{"compound": "(101) face of alpha-cristobalite SiO₂ carrying 4.9 hydroxyls per square nanometre as single silanols", "system": "Hf atom (in a molecule with no bond to the surface; bonded to 4 N) of intact adsorbed Hf(NEt2)4, at a coverage of 0.61/nm²", "method": "HSE06 ΔSCF on r²SCAN+rVV10 geometries", "remark": "not checked against measurements; at best metastable, as a reacted form is lower; less sure for a transition metal in a compound", "core-level Hf 4f7/2 binding-energy shift (relative to Hf bonded to 4 N in gaseous Hf(NEt2)4) [eV]": 0.61}